| Compound | System | Method | Remark | Result |
|---|---|---|---|---|
| O-deficient site (V_O) with added Cl close to the a-SiO2/a-InGaZnO4 interface | in the amorphous InGaZnO4, 1.3 Å away from interface 1 | DFT-r2SCAN | one site in one model; not checked against measurements | Cl binding energy at fixed charge state q = +1 (free-atom reference, positive = bound) 4.13 eV |
| a Si dangling bond (backed by two O and one Si) with added Cl near the interface of SiO2 on Si(110) | 1.4 Å into the amorphous SiO2 from interface 1 | HISS | one site in one model; the site was built around H, so may be tight; a lower structure may be missing; not checked against measurements | Cl binding energy at fixed charge state q = 0 (free-atom reference, positive = bound) 4.13 eV; Eb vs. free Cl atom (EF = EV of Si, positive if bound) 3.36 eV; dissociation energy to release a free Cl atom with the Fermi level at midgap of Si (positive if bound) 4.07 eV; binding energy relative to an isolated Cl atom with the Fermi level at the Si conduction band minimum (positive = bound) 4.13 eV |
| O vacancy–Cl complex near the amorphous Al2O3/bixbyite In2O3(001) interface | in the amorphous Al2O3, 1.9 Å away from interface 1 | HISS | one site in one model; includes a wider rearrangement of the stack; a lower structure may be missing; not checked against measurements | BE w.r.t. free Cl atom (EF at bixbyite In2O3 VB edge, positive = bound) -1.45 eV; binding energy relative to an isolated Cl atom with the Fermi level at midgap of bixbyite In2O3 (positive = bound) 0.33 eV; Cl binding energy Eb (free-atom reference, positive if bound, EF at the bixbyite In2O3 CBM) 2.10 eV |